Calculated properties

Q: What does r²SCAN+rVV10 give for an isolated slab with 6 metal-atom layers built from bulk ferroelectric Pca21 Hf0.5Zr0.5O2 in the (100) orientation (polar axis c, Hf and Zr in alternating planes, 1×2 cell, bare, doped with 1 Ba for Hf and 1 O vacancy per 51 Å² cell, dopants in the outermost cation layer at the face with the lower vacuum level before doping) (remark: not checked against measurements)?
A: The solution energy (taking up rock-salt BaO and giving off monoclinic HfO2) is -1.288 eV per Ba and the change on doping in the vacuum-level step (face with the higher vacuum level before doping minus face with the lower vacuum level before doping) is 1.85 eV.